Computed values

When RbSrH2F (P4/mmm) is calculated with DFT (PBEsol), the K0 is 27 GPa.
When Y2PdSn (Amm2) is calculated with DFT (PBEsol), the K0 is 79 GPa.
When CaYRh2 (P4/mmm) is calculated with PET-OMat-S (machine-learned potential), the K0 is 79 GPa.
When In4P2AsSb (I-42m) is calculated with DFT (PBEsol), the K0 is 56 GPa.
When B5N2P2As (I-4m2) is calculated with BEEF-vdW, the K0 is 191 GPa.
When HfIrSn (F-43m) is calculated with DFT (PBEsol), the K0 is 159 GPa.
We ran SevenNet-l3i5 (machine-learned potential) on Al2Ga2GeO8 (C2/m) and found that its K0 is 160 GPa.
When Mg3La3CuAu2Zn3 (Imm2) is calculated with DFT (PBEsol), the K0 is 67 GPa.
We ran DFT (PBEsol) on AgSbTe (C2/c) and found that its K0 is 37 GPa.
We ran PET-OMat-S (machine-learned potential) on ZrTaSi2 (P21/m) and found that its K0 is 167 GPa.
When MgCuIn (F-43m) is calculated with PET-OMat-S (machine-learned potential), the K0 is 59 GPa.
We ran HSE06 hybrid DFT on ordered Cs0.5K0.5GaPb (P4mm) (remark: doubtful: it relaxed to a cell whose proportions differ from the given one's by over 8%) and found that its K0 is 13 GPa.
When SrLa2Ag (P4mm) is calculated with PET-OMat-S (machine-learned potential), the K0 is 22 GPa.
When MgYCu2 (P63/mmc) is calculated with DFT (PBEsol), the K0 is 78 GPa.
When InRhTe2 (R-3m) is calculated with r2SCAN meta-GGA, the K0 is 35 GPa.
We ran r2SCAN meta-GGA on MgTiIrIn (F-43m) and found that its K0 is 148 GPa.
We ran PET-OMAD-S (machine-learned potential) on ordered CuSn0.5Ge0.5P2 (I-4) and found that its K0 is 84 GPa.
We ran DFT (PBEsol) on Ti2GeN (R-3m) and found that its K0 is 173 GPa.
When Ag2Cu3Al2 (C2/m) is calculated with PET-MAD-S 1.6 (machine-learned potential), the K0 is 115 GPa.
We ran MACE-MPA-0 (machine-learned potential) on ordered InP0.4As0.6 (I-4m2) and found that its K0 is 59 GPa.
When CdP2 (Pna21) is calculated with DFT (PBEsol), the K0 is 64 GPa.
We ran PET-MAD-S 1.6 (machine-learned potential) on Ti2MoAu (P4/mmm) and found that its K0 is 151 GPa.
We ran DFT (PBEsol) on NbMo2Pt (Ama2) and found that its K0 is 262 GPa.
We ran Stillinger-Weber (force field) on Zn6HgS6Se (R3m) and found that its K0 is 81 GPa.